Calculations on BiNbO4 (P2/c) with TASK yield a CBM effective mass of 1.34 mₑ.